First-principles data

Calculations on C40 TaSi₂(0001) surface (4.4 Å film) with DFT (PBE) yield a mean density of states in a window of roughly ±0.2 eV centred on E_F of 0.599 states/eV per atom.
With PBE+D3(BJ), we obtain for cubic Mg₂Sn (remark: doubtful) a mean density of states in a window of roughly ±0.2 eV centred on E_F of 0.105 states/eV per atom.
Calculations on Hf1 P1(001) surface (space group No. 225) (13.1 Å film) with DFT (PBE) yield a mean density of states in a window of roughly ±0.2 eV centred on E_F of 0.483 states/eV per atom.
Calculations on Co1 Te2 Zn1(101̄0) surface (space group No. 164) (7.3 Å film) with DFT (PBEsol) yield a mean density of states in a window of roughly ±0.2 eV centred on E_F of 0.556 states/eV per atom.
With DFT (PBE), we obtain for LiNiO2 (space group C2/m) (remark: doubtful) a mean density of states in a window of roughly ±0.2 eV centred on E_F of 0.209 states/eV per atom and a spin polarization near E_F of 99.45 %.
With LDA (VWN), we obtain for Ta1 Te4 V1 (space group No. 10) a mean density of states in a window of roughly ±0.2 eV centred on E_F of 0.673 states/eV per atom, a spin polarization near E_F of 5.95 % and a max. atomic spin moment m_s of 0.899 μB.
Calculations on Ir1 Ru1 (space group No. 166) with DFT (PBE) yield a mean density of states in a window of roughly ±0.2 eV centred on E_F of 0.934 states/eV per atom and a mean magnitude of the group velocity on the Fermi surface of 6.783 10⁵ m/s.
Calculations on C1 Si1(101̄0) surface (space group No. 194) (7.4 Å film) with DFT (PBE) yield a mean density of states in a window of roughly ±0.2 eV centred on E_F of 0.423 states/eV per atom.
With r2SCAN+SOC, we obtain for the (001) surface of Ta2NbGe6 (space group C222) (6.8 Å film) a mean density of states in a window of roughly ±0.2 eV centred on E_F of 0.847 states/eV per atom.
Calculations on the (100) surface of CaAgNiP2 (space group I-4m2) (6.1 Å film) with DFT (PBE) yield a mean density of states in a window of roughly ±0.2 eV centred on E_F of 0.403 states/eV per atom.
Calculations on Rh1 Ru1(001) surface (space group No. 12) (18.5 Å film) with DFT (PBEsol) yield a mean density of states in a window of roughly ±0.2 eV centred on E_F of 1.326 states/eV per atom.
Calculations on N3 Ti2 Zr1(101̄0) surface (space group No. 164) (8.0 Å film) with DFT (PBEsol) yield a mean density of states in a window of roughly ±0.2 eV centred on E_F of 0.540 states/eV per atom.
Calculations on Au3 In1(100) surface (space group No. 59) (9.4 Å film) with DFT (PBEsol) yield a mean density of states in a window of roughly ±0.2 eV centred on E_F of 0.413 states/eV per atom.
With DFT (PBEsol), we obtain for the (11-20) surface of Cu2GaBi (space group P-6m2) (6.1 Å film) a mean density of states in a window of roughly ±0.2 eV centred on E_F of 0.616 states/eV per atom.
With DFT (PBEsol), we obtain for Mn1 S2(001) surface (space group No. 227) (4.7 Å film) a mean density of states in a window of roughly ±0.2 eV centred on E_F of 0.527 states/eV per atom, a spin polarization near E_F of -5.54 % and a max. atomic spin moment m_s of 1.464 μB.
With vdW-DF-cx, we obtain for fluorite-type CoSi₂(111) surface (space group No. 225) (9.2 Å film) a mean density of states in a window of roughly ±0.2 eV centred on E_F of 0.691 states/eV per atom.
With DFT (PBEsol), we obtain for a (0001) slab of Ni1 Pt2 (about 13 Å thick ({111} on the underlying cubic axes), with Ir for the outermost Pt) a mean density of states in a window of roughly ±0.2 eV centred on E_F of 1.581 states/eV per atom, a spin polarization near E_F of -8.74 % and a max. atomic spin moment m_s of 0.745 μB.
With DFT (r2SCAN), we obtain for the (10-10) surface of Nb2CN (space group R-3m) (5.4 Å film) a mean density of states in a window of roughly ±0.2 eV centred on E_F of 0.408 states/eV per atom.
With DFT (PBE), we obtain for the (110) surface of TaMo (space group Pm-3m) (9.0 Å film) a mean density of states in a window of roughly ±0.2 eV centred on E_F of 0.800 states/eV per atom.
With DFT (PBE), we obtain for In1 La1 Pd2(101̄0) surface (space group No. 194) (12.0 Å film) a mean density of states in a window of roughly ±0.2 eV centred on E_F of 0.613 states/eV per atom.
With DFT (PBE), we obtain for Cu1 Ni1 (space group No. 187) (remark: doubtful) a mean density of states in a window of roughly ±0.2 eV centred on E_F of 0.823 states/eV per atom.
With DFT (PBEsol), we obtain for Ag1 Li2 Sn2(001) surface (space group No. 141) (19.8 Å film) a mean density of states in a window of roughly ±0.2 eV centred on E_F of 0.382 states/eV per atom.
With DFT (r2SCAN), we obtain for Bi1 Ni3 Sn3(010) surface (space group No. 8) (10.2 Å film) a mean density of states in a window of roughly ±0.2 eV centred on E_F of 0.552 states/eV per atom.
Calculations on Ag2 Cu1 Sn1(010) surface (space group No. 11) (9.1 Å film) with DFT (PBE) yield a mean density of states in a window of roughly ±0.2 eV centred on E_F of 0.260 states/eV per atom.
With DFT-LDA, we obtain for S1 Se1 Ti1 (space group No. 186) a mean density of states in a window of roughly ±0.2 eV centred on E_F of 0.295 states/eV per atom.
Calculations on N3 Ta1 W2(112̄0) surface (space group No. 187) (8.7 Å film) with DFT (PBE) yield a mean density of states in a window of roughly ±0.2 eV centred on E_F of 0.516 states/eV per atom.
Calculations on Ge6 Hf1 Ta2(001) surface (space group No. 21) (20.5 Å film) with DFT (r2SCAN) yield a mean density of states in a window of roughly ±0.2 eV centred on E_F of 0.435 states/eV per atom.
With PW91, we obtain for a (010) slab of Ge1 Si1 Ti1 (about 8 Å thick (on the ordered crystal's own axes), with C for the outermost Ge) a mean density of states in a window of roughly ±0.2 eV centred on E_F of 0.495 states/eV per atom.
With DFT (PBEsol), we obtain for Al3 Ir1 (space group No. 12) a mean density of states in a window of roughly ±0.2 eV centred on E_F of 0.307 states/eV per atom and a mean magnitude of the group velocity on the Fermi surface of 5.911 10⁵ m/s.
With DFT (PBE), we obtain for PtPb4 (space group Ccce) (remark: doubtful) a mean density of states in a window of roughly ±0.2 eV centred on E_F of 0.474 states/eV per atom.
With DFT (PBE), we obtain for bcc Mo(110) surface (15.6 Å film) a mean density of states in a window of roughly ±0.2 eV centred on E_F of 0.791 states/eV per atom.
With DFT (r2SCAN), we obtain for Fe1 Ni1(100) surface (space group No. 12) (16.5 Å film) a mean density of states in a window of roughly ±0.2 eV centred on E_F of 0.839 states/eV per atom, a spin polarization near E_F of -63.15 % and a max. atomic spin moment m_s of 3.108 μB.